Simulation summary

formula	symmetry	system	method	calculated energy separation between the highest filled and lowest empty states [eV]
Bi5Sb3	R3m	-	revTPSS	0.000
marcasite-type FeP2	-	neutral V_Fe defect, simulation box of 24 atoms	PBE	0.135
CdHgTe2	R3m	neutral V_Hg defect (site 2 of 2), simulation box of 32 atoms	PBEsol	0.000
Sn3Si5	Pmm2	-	revTPSS	0.000